When SiGe (F-43m) with Ga on 3.12% of the Ge sites (7.3×10²⁰ cm⁻³) (ordered alloy, periodic array of neutral dopants, at the undoped r2SCAN lattice, no spin-orbit coupling) is calculated with HSE06 on r2SCAN geometries (remark: not checked against measurements), the valence band maximum relative to the Fermi level is 0.289 eV and the E_CBM − E_F is 1.309 eV. We ran harmonic transition-state theory on optB88-vdW//rev-vdW-DF2 on the carbon-depositing step CH3C* → CH3* + C* on the (0001) face of ruthenium (remark: the same calculation in rev-vdW-DF2 missed its lab check on barriers; a stray imaginary mode, so a lower structure may lie near) and found that its log10 of the forward rate constant in s⁻¹ at 200 °C is -2.2, its log10 of the forward rate constant in s⁻¹ at 300 °C is 0.4, its log10 of the forward rate constant in s⁻¹ at 400 °C is 2.3 and its log10(k_rev/s⁻¹) at 300 °C, per site at unit coverages is 3.8. When the reaction Mo(C6H6)2 → Mo(C6H6)* + C6H6 at a full inhibitor layer of acetylacetone (enol) (bound by Hacac + OH* → C5H7O2* + H2O; 3.6 per nm²), less one molecule per cell, on OH-terminated amorphous Al2O3 (7.2 OH nm⁻²) (1.11 nm² supercell) is calculated with HSE06-D3(BJ)//r2SCAN+rVV10 (remark: not checked against measurements; a structure isn't fully relaxed; one patch of a glass that a learned potential made; the slab has a lower form), the ΔE_rxn (separated reactants → separated products) is 2.18 eV. When an O vacancy near the interface of orthorhombic Hf0.5Zr0.5O2(100) on amorphous SiO2 (2.1 Å into the amorphous SiO2 from interface 2, at a site bonded to 2 Si, Fermi level at the VBM of orthorhombic Hf0.5Zr0.5O2, against O2 molecules) is calculated with r2SCAN (remark: one site in one model; not checked against measurements), the ΔH_f (q = +1) is 5.37 eV and the ΔH_f (q = 0) is 5.28 eV. We ran CCSD(T)//PBE0-D3(BJ) on the gas-phase reaction AuMe(NMe3) → AuMe + NMe3 and found that its bond dissociation enthalpy (BDE) at 298 K is 137.1 kJ mol⁻¹. We ran binary-encounter-Bethe (BEB) theory on Hartree-Fock orbitals with an ωB97M-V threshold on gaseous Si(tBu)F2 (name: (tert-butyl)difluorosilicon) (remark: not checked against measurements) and found that its total electron ionization cross section at 70 eV is 14.3 Å², its total electron ionization cross section at 100 eV is 14.3 Å², its total electron ionization cross section at 200 eV is 11.8 Å², its total electron ionization cross section at 500 eV is 7.12 Å² and its total electron ionization cross section at 1000 eV is 4.37 Å². We ran LDA on polar orthorhombic ZrO2 (space group 29) with a cation-site Ce fraction of 6.25% (one Zr30Ce2O64 quasi-random supercell as a single-domain (001) film, equibiaxial strain of +1%, Voigt axes set with 1 on the long axis and 3 on the polarization vector counted from the fluorite structure) (remark: not checked against measurements) and found that its d33,f along the film normal is -6.21 pm/V. When the gas-phase electron-impact dissociative ionization SnClBr2 + e⁻ → Cl⁺ + SnBr2 + 2e⁻ is calculated with r2SCAN-D4//ωB97X-D3(BJ) (remark: not checked against measurements), the thermochemical onset at 0 K is 15.13 eV. When the etch step (*O)3SiBr + HF(g) + H2O(g) → (*O)3SiF + HBr(g) + H2O(g) (HF replacing Br, with H2O as the proton's relay) on single-silanol-terminated (101) surface of α-cristobalite SiO2 with a hydroxyl density of 4.9 nm⁻² (1.63 nm² surface cell) is calculated with r2SCAN+rVV10, the change in outward dipole moment per cell after the reaction step and removal of any gaseous product, relative to the surface before the step is 0.07 e Å. We ran rev-vdW-DF2 on (CH3)3CNH(ads) → (CH3)3CN(ads) + H(ads) on ε-TaN(10-11) (N termination) (remark: not checked against measurements) and found that its ΔE_rxn (species adsorbed separately) is -0.91 eV. When a two-atom system of uncharged O and Cd in free space (lowest state identified, negative values mean the cadmium end is negative) is calculated with scalar-relativistic r2SCAN, the μ(R = 0.2 Å) is 0.33 D, the μ(R = 0.25 Å) is -0.25 D, the μ(R = 0.3 Å) is -0.49 D, the μ(R = 0.35 Å) is -0.69 D, the μ(R = 0.4 Å) is -1.20 D and the μ(R = 0.45 Å) is -0.96 D. When the step in which adsorbed CH2CH(O)CHC and adsorbed O react to give adsorbed CHCH(O)CHC and adsorbed OH on Ir(111) is calculated with RPBE//rev-vdW-DF2 (remark: not checked against measurements), the ΔE_rxn (species adsorbed separately) is 0.65 eV.